DFT results

HSE06 on r²SCAN geometries gives an O atom (neighbours Ga at 1.84 Å (which has 4 O), Ga at 1.89 Å (3 O), Zn at 1.92 Å (5 O); 2.82 Å from the defect) at an O vacancy (charge +1; the missing O was bonded to 1 In and 3 Ga; nearest metals Ga at 2.0 Å, Ga at 2.3 Å, Ga at 2.4 Å, In at 2.5 Å and Ga at 3.7 Å) in amorphous InGaZnO4 (remark: a learned potential made the glass; it may ionize in a larger cell; this form is never the stable one in HSE06) a local s spin magnetization inside the PAW sphere of 0.007 electrons and a p component of the local spin magnetization in the PAW sphere of 0.036 electrons. r2SCAN meta-GGA gives a Zn atom (neighbours O at 1.91, 2.00, 2.06, 2.16 and 2.34 Å; nearest metal Ga at 2.81 Å; 6.13 Å from the defect) at an O vacancy holding one H (charge 0; as H on metal; the missing O was bonded to 3 Ga; nearest metals Ga at 1.8 Å, Ga at 1.9 Å, Ga at 2.3 Å, Ga at 2.9 Å and Ga at 3.3 Å) in amorphous gallium zinc oxide with an atomic Ga:Zn ratio of 5:1 (remark: a learned potential made the glass; this form is never the stable one in HSE06) a local s spin magnetization inside the PAW sphere of 0.008 electrons, a p component of the local spin magnetization in the PAW sphere of 0.004 electrons and a d-orbital spin population in the atom's PAW sphere of 0.003 electrons. HSE06 on r²SCAN geometries predicts that a Ga atom (neighbours O at 1.80, 1.83 and 1.89 Å; nearest metal Ga at 3.17 Å; 1.89 Å from the defect) with the most spin in its sphere at an O vacancy (charge +1; the missing O was bonded to 2 Ga and 1 Zn; nearest metals Ga at 1.9 Å, Zn at 2.0 Å, Ga at 2.2 Å, Ga at 3.7 Å and Zn at 3.9 Å) in a-InGaZnO (In:Ga:Zn = 1:3:2) (remark: a learned potential made the glass; this form is never the stable one in HSE06) has a local s spin magnetization inside the PAW sphere of 0.048 electrons, a p component of the local spin magnetization in the PAW sphere of 0.076 electrons and a d-orbital spin population in the atom's PAW sphere of 0.010 electrons. HSE06 on r²SCAN geometries predicts that a Zn atom (neighbours O at 1.89, 1.97 and 2.01 Å; nearest metal Zn at 2.58 Å; 2.1 Å from the defect) at an O vacancy (charge +1; the missing O was bonded to 4 Zn; nearest metals Zn at 1.6 Å, Zn at 2.1 Å, Zn at 2.7 Å, Zn at 2.7 Å and Ga at 3.2 Å) in amorphous Ga-Zn oxide (Ga:Zn = 1:5) (remark: a learned potential made the glass; this form is never the stable one in HSE06) has a local s spin magnetization inside the PAW sphere of 0.060 electrons, a p component of the local spin magnetization in the PAW sphere of 0.066 electrons and a d-orbital spin population in the atom's PAW sphere of 0.005 electrons. LAK on r²SCAN geometries gives an O atom (neighbours Ga at 1.81 Å (which has 4 O), Ga at 1.88 Å (3 O), Zn at 1.93 Å (4 O); 2.65 Å from the defect) at an O vacancy (charge +1; the missing O was bonded to 2 Ga and 2 Zn; nearest metals Ga at 1.7 Å, Zn at 2.4 Å, Zn at 2.7 Å, Ga at 2.9 Å and Zn at 3.3 Å) in amorphous gallium zinc oxide with an atomic Ga:Zn ratio of 1:2 (remark: a learned potential made the glass; it may ionize in a larger cell; this form is never the stable one in HSE06) a local s spin magnetization inside the PAW sphere of 0.008 electrons and a p component of the local spin magnetization in the PAW sphere of 0.062 electrons.